Task: estimate the ωB97M-V//r2SCAN+rVV10 result for aniline adsorbed on fluorinated α-Al2O3(0001), with 5.1 terminal F and 5.1 bridging F per nm² (associative (non-dissociative) adsorption at 0.73 nm⁻²) (remark: not checked against measurements).
Answer: Ead (negative values indicate attraction to the surface) -1.62 eV

Q: What does B2GP-PLYP-D3(BJ)//ωB97X-D3(BJ) give for the gas-phase dissociative electron attachment e⁻ + Mg(EtCp)(NH2) → Mg(NH2) + EtCp⁻ (remark: not checked against measurements)?
A: The 0 K thermochemical limit for the reaction is 1.78 eV.

Q: What does r2SCAN+rVV10 give for a single Si adatom on monolayer MoSe2 (remark: functionals disagree on its spin)?
A: The shortest distance to an Se atom at the most stable adsorption site is 2.32 angstrom, the adatom height at the lowest-energy site, relative to the outermost atom of the clean surface is 2.30 angstrom, the Bader charge at the most stable site is 0.37 e and the magnitude of the Hirshfeld atomic spin population N↑ − N↓ of the adatom at the minimum-energy site is 1.26 μB.

Q: What does rev-vdW-DF2 give for *MoBr₄ → *MoBr₃ + *Br on NH*-precovered Mo(110), 10.7 NH* nm⁻² (surface cell area 1.12 nm²)?
A: The Mo-Br bond length in the transition state (breaking bond) is 3.03 angstrom, the absolute value of the transition-state imaginary frequency, frozen slab is 23 1/cm, the q_Bader(ads) at the TS is -0.95 e and the ZPVE correction to the forward barrier height is -0.01 eV.

Q: What does PBEsol ΔSCF on r2SCAN+rVV10 geometries give for a C atom (in C9H21O3Ti; bonded to 3 H and C; one of 6 alike) of the adsorbed product of the step Si-H* + Ti(OiPr)4 → Si-Ti(OiPr)3* + iPrOH on Si0.5Ge0.5(100)-(2×1), with one H on each dimer atom (coverage 0.82 per nm²) (remark: its lab check passed, but had no case like this; one random arrangement of the alloy; the product may have lower forms)?
A: The EB(C 1s) (adsorbate-free surface E_vac = 0, calibrated to one experimental line) is 289.85 eV.

Q: What does r2SCAN with a full core hole give for an O atom (neighbours Zn at 1.94 Å (which has 4 O), Zn at 1.97 Å (4 O), Zn at 2.00 Å (4 O), In at 2.19 Å (4 O); 3.15 Å from the defect) at an O vacancy (charge 0; the missing O was bonded to 1 In and 3 Zn; nearest metals Zn at 1.6 Å, In at 1.6 Å, Zn at 2.2 Å, Zn at 2.8 Å and In at 3.3 Å) in amorphous In-Zn oxide (In:Zn = 1:2) (remark: such values missed their lab check; a learned potential made the glass; it may ionize in a larger cell)?
A: The ΔE_onset (O K-edge XAS, relative to the same atom without the defect) is 0.41 eV and the O K-edge XANES centroid shift (same atom, with defect minus without) is 0.12 eV.

Task: estimate the rev-vdW-DF2 result for an ordered monolayer of the phosphonic acid C12H27O3P (R-PO(OH)2 → RPO3H* + ½ H2, R = dodecyl) on pristine (110) face of RuAl (packing density 3.99 molecules/nm², 1 per supercell) (remark: not checked against measurements; r2SCAN+rVV10's magnetism here may be an artefact).
Answer: ΔE_rxn per molecule (vs uncoated surface + gas, negative if favourable) -2.81 eV, reaction energy per unit area relative to the uncoated surface and gas-phase molecules (negative = favorable) -11.2 eV/nm² and substrate work function before coating 4.97 eV

Q: What does HSE06 hybrid DFT give for Zn on a lattice site next to a Co interstitial defect in Si (silicon) (charge -1, spin 1, about C3v symmetry, nucleus: Si with 4 Si at 2.34 to 2.39 Å and 1 Co at 2.48 Å, 2.48 Å from the atom with the most spin, mean of 3 alike)?
A: The atomic spin population (Voronoi partitioning) is 0.013 electrons, the atomic s spin population ρs (PAW sphere) is 0.001 electrons, the p-projected spin magnetization within the atom's PAW sphere is 0.011 electrons and the d-orbital spin population in the atom's PAW sphere is -0.003 electrons.